Computed values

Crystal; Case; Functional; Remark; Result
clean rutile SnO₂(110); ordered monolayer of the phosphonic acid C12H11O3P (R-PO(OH)2 → RPO3H* + H*, R = biphenyl-4-yl, H* on a surface anion); BEEF-vdW on rev-vdW-DF2 geometries; "not checked against measurements; sensitive to the slab's thickness; a small difference, which magnifies errors; at one density or more, a proton has passed between the heads, so the equation gives their average form; at one density or more, protons moved, so the layer isn't quite the equation's product"; ΔE per added molecule (2.33 → 3.11 molecules/nm², ΔE < 0 favorable) -2.1 eV
bare Pt(111) substrate; ordered monolayer of the alcohol C12H26O (R-OH → RO* + ½ H2, R = dodecyl); BEEF-vdW on rev-vdW-DF2 geometries; "not checked against measurements; a small difference, which magnifies errors"; "ΔE per added molecule (3.75 → 4.28 molecules/nm², ΔE < 0 favorable) 0.2 eV; ΔE per added molecule (4.28 → 5.00 molecules/nm², ΔE < 0 favorable) 1.3 eV"
clean rutile TiO₂(110); ordered monolayer of the carboxylic acid C12H22O2 (R-COOH → RCOO* + H*, R = undec-10-enyl, H* on a surface anion); BEEF-vdW on rev-vdW-DF2 geometries; "not checked against measurements; sensitive to the slab's thickness; a small difference, which magnifies errors; at one density or more, not every molecule is bonded to the surface; at one density or more, protons moved, so the layer isn't quite the equation's product"; ΔE per added molecule (3.49 → 5.23 molecules/nm², ΔE < 0 favorable) -1.0 eV
bare Al(111); ordered monolayer of the thiol C11H24OS (R-SH → RS* + ½ H2, R = 11-hydroxyundecyl); BEEF-vdW on rev-vdW-DF2 geometries; "not checked against measurements; a thicker slab binds a little more weakly; a small difference, which magnifies errors"; "ΔE per added molecule (3.63 → 4.15 molecules/nm², ΔE < 0 favorable) -1.4 eV; ΔE per added molecule (4.15 → 4.84 molecules/nm², ΔE < 0 favorable) -0.3 eV"